Formula  Case  Method  Result
polar orthorhombic (Pca21) Hf0.5Zr0.5O2 with Y on 6.25% of the cation sites and compensating vacancies on 1.56% of the O sites  clamped to the polar phase's (111) plane at +2% biaxial strain, in its own lowest orientation, one quasi-random Hf15Zr15Y2O63 cell  r2SCAN+rVV10  Bader charge of Y (average) 2.25 e; Bader charge of Hf (average) 2.73 e; Bader charge of Zr (average) 2.69 e; Bader charge of O (average) -1.36 e
antipolar orthorhombic (Pbca) ZrO2 with Y on 6.25% of the cation sites and compensating vacancies on 1.56% of the O sites, with the dopants filling adjacent cation planes in turn, normal to the polar phase's c axis  Zr$_{30}$Y$_{2}$O$_{63}$ supercell, zero stress  r2SCAN+rVV10  Bader charge of Y (average) 2.22 e; Bader charge of Zr (average) 2.69 e; Bader charge of O (average) -1.35 e